Simulation summary

Calculations on Fe substituting for Si in Cr3Si in Pm-3n (1 in 8) with GAM (remark: doubtful: it includes the strain energy of another functional's geometry) yield a substitution energy E_sub of 3.56 eV.
Calculations on the monoclinic Pd5Sn(100) surface in No. 12 (12.4 Å film) with r2SCAN meta-GGA yield a DOS within ~0.2 eV of EF of 0.744 states/eV per atom.